Calculated properties

Calculations on tricarbonyl(trimethylenemethane)ruthenium adsorbed on a full inhibitor layer of phenylphosphonic acid (bound by PhPO3H2 + OH* → PC6H6O3* + H2O; 3.4 per nm²) on amorphous SiO2 film surface with an areal OH density of 4.1/nm² (1.45 nm² cell) with optB88-vdW//r2SCAN+rVV10 (remark: not checked against measurements; one patch of a glass that a learned potential made; the slab has a lower form) yield a molecular adsorption energy (negative if bound) of -0.74 eV. With optB88-vdW//r2SCAN+rVV10, we obtain for tris(dimethylamino)silane adsorbed on a full inhibitor layer of butanethiol (bound by BuSH → C4H9S* + ½ H2; 6.1 per nm²) on bare W(110) (1.48 nm² cell) (remark: not checked against measurements) a molecular adsorption energy (negative if bound) of -0.64 eV. Calculations on bis(cyclopentadienyl)ruthenium adsorbed on bare amorphous HfO2 (1.19 nm² cell) with optB88-vdW//r2SCAN+rVV10 (remark: not checked against measurements; one patch of a glass that a learned potential made) yield a molecular adsorption energy (negative if bound) of -1.13 eV. With optB88-vdW//r2SCAN+rVV10, we obtain for (1-ethyl-1,4-cyclohexadiene)(ethylbenzene)ruthenium adsorbed on a-Al2O3 with 7.2 F/nm² (1.11 nm² cell) (remark: not checked against measurements; one patch of a glass that a learned potential made; the slab has a lower form) a molecular adsorption energy (negative if bound) of -1.65 eV. With rev-vdW-DF2//r2SCAN+rVV10, we obtain for TiBr4 adsorbed on a full inhibitor layer of butanethiol (bound by BuSH → C4H9S* + ½ H2; 5.6 per nm²) on pristine TiN(100) (1.78 nm² cell) (remark: not checked against measurements; the reference layer relaxed to a lower form) a molecular adsorption energy (negative if bound) of -0.35 eV. With optB88-vdW//r2SCAN+rVV10, we obtain for bis(ethylcyclopentadienyl)ruthenium adsorbed on a full inhibitor layer of aniline (bound by aniline → C6H6N* + ½ H2; 3.3 per nm²) on clean Ru(10-10) (0.92 nm² cell) (remark: not checked against measurements; crowded by its periodic images; its electronic state is in doubt; r2SCAN+rVV10's magnetism here may be an artefact) a molecular adsorption energy (negative if bound) of -1.27 eV. With rev-vdW-DF2//r2SCAN+rVV10, we obtain for HfCl4 adsorbed on a full inhibitor layer of 3-hexyne (bound by hexyne → C6H10*; 0.6 per nm²) on disordered RuO2/Ru(0001) with 3.8 OH nm⁻², a stand-in for ruthenium's native oxide (1.57 nm² cell) (remark: not checked against measurements; its electronic state is in doubt; one patch of a glass that a learned potential made) a molecular adsorption energy (negative if bound) of -2.13 eV. With optB88-vdW//r2SCAN+rVV10, we obtain for (2,4-dimethylpentadienyl)(ethylcyclopentadienyl)ruthenium adsorbed on hydroxylated m-ZrO2(-111), bridging OH coverage 4.5 nm⁻² (1.33 nm² cell) (remark: not checked against measurements) a molecular adsorption energy (negative if bound) of -1.12 eV. Calculations on MoO2Cl2 adsorbed on clean Cu(110) (1.08 nm² cell) with optB88-vdW//r2SCAN+rVV10 (remark: not checked against measurements; a structure isn't fully relaxed) yield a molecular adsorption energy (negative if bound) of -2.02 eV. With r2SCAN+rVV10, we obtain for bis(hexafluoroacetylacetonato)copper adsorbed on a-Si3N4 with an areal density of 4.3 per nm² for NH2 and 4.3 per nm² for NH (2.33 nm² cell) (remark: not checked against measurements; a lower, reacted state exists; one patch of a glass that a learned potential made; the slab has a lower form) a molecular adsorption energy (negative if bound) of -1.72 eV. With r2SCAN+rVV10, we obtain for tricarbonyl(trimethylenemethane)ruthenium adsorbed on a full inhibitor layer of (dimethylamino)trimethylsilane (bound by SiMe3(NMe2) + H* → SiC3H9* + C2H7N; 3.4 per nm²) on dimerized Si(100)-(2×1) slab bearing one OH per dimer along one side of the row and one H per dimer along the other (1.18 nm² cell) (remark: not checked against measurements) a molecular adsorption energy (negative if bound) of -0.40 eV. Calculations on H2 adsorbed on a full inhibitor layer of ethanol (bound by EtOH → C2H5O* + ½ H2; 5.4 per nm²) on clean Co(0001) (1.47 nm² cell) with optB88-vdW//r2SCAN+rVV10 (remark: r2SCAN+rVV10 missed its lab check on layers' densities and losses; a bond of the adsorbed molecule is much longer than in the gas) yield a molecular adsorption energy (negative if bound) of 0.08 eV. With r2SCAN+rVV10, we obtain for MoCl5 adsorbed on a full inhibitor layer of butanethiol (bound by BuSH → C4H9S* + ½ H2; 5.0 per nm²), less one molecule per cell, on 0.50 ML O/Mo(110) in the (2×1) phase (3-fold hollow sites) (1.82 nm² cell) (remark: not checked against measurements; the adsorbed precursor is ionized, so this holds only at about one per cell; the reference layer relaxed to a lower form) a molecular adsorption energy (negative if bound) of -1.68 eV. Calculations on tricarbonyl(trimethylenemethane)ruthenium adsorbed on a full inhibitor layer of aniline (bound by aniline → C6H6N* + ½ H2; 3.0 per nm²), less one molecule per cell, on clean Rh(111) (0.99 nm² cell) with optB88-vdW//r2SCAN+rVV10 (remark: not checked against measurements; its electronic state is in doubt; r2SCAN+rVV10's magnetism here may be an artefact) yield a molecular adsorption energy (negative if bound) of -0.86 eV. Calculations on MoO2Cl2 adsorbed on a full inhibitor layer of ethanol (bound by EtOH + OH* → C2H5O* + H2O; 3.4 per nm²), less one molecule per cell, on amorphous MoO3 with 4.1 OH per nm² (a model of molybdenum's native oxide) (1.46 nm² cell) with r2SCAN+rVV10 (remark: not checked against measurements; one patch of a glass that a learned potential made) yield a molecular adsorption energy (negative if bound) of -0.87 eV.